Calculated properties

| Formula | System | Theory | Remark | (+1/0) charge transition level above the Si VBM [eV] | (0/-1) charge transition level above the Si VBM [eV] |
|---|---|---|---|---|---|
| an O vacancy with added N near the interface of SiO2 on Si(001) (model 3) | 1.8 Å into the amorphous SiO2 from interface 1 | DFT-HSE06 | one site in one model; includes a wider rearrangement of the stack; the defect moves or rebonds away from this site; its depth differs with its charge; this method missed its lab check | 0.49 | 1.08 |